DFT results

| Compound | Space group | Theory | Volume per atom [Å3/atom] |
|---|---|---|---|
| MoN3WZr | Imm2 | N12 | 11.0 |